Computed values

## rock-salt MgS (Fm-3m)
rev-vdW-DF2 results
Hill shear modulus: 55.65 GPa
isotropic Young's modulus in the Voigt–Reuss–Hill (VRH) scheme: 134.7 GPa
ν (Hill average): 0.210
longitudinal sound velocity vl (polycrystalline): 7.540 km/s
shear sound speed (polycrystalline): 4.568 km/s
Debye temperature ΘD from the average sound velocity: 578.4 K

## Mg1 O5 Zn4 (I-4m2)
SevenNet-0 (machine-learned potential) results
Hill shear modulus: 38.52 GPa
isotropic Young's modulus in the Voigt–Reuss–Hill (VRH) scheme: 104.9 GPa
C11: 197.3 GPa
C12: 67.43 GPa
C13: 114.2 GPa
C33: 147.4 GPa

## wurtzite copper(I) chloride
PBE+D3(BJ) results
remark: doubtful: the result may have an error that comes from the set-up or the analysis
Hill shear modulus: 8.57 GPa
isotropic Young's modulus in the Voigt–Reuss–Hill (VRH) scheme: 24.20 GPa
C11: 49.99 GPa
C12: 35.64 GPa
C13: 43.27 GPa
C33: 85.33 GPa
experimental value: CuCl (F-43m): shear modulus = 8.9 GPa, Young's modulus = 24.8 GPa

## YSc3AlInAs6 (Pmm2)
SevenNet-l3i5 (machine-learned potential) results
Hill shear modulus: 29.46 GPa
isotropic Young's modulus in the Voigt–Reuss–Hill (VRH) scheme: 78.17 GPa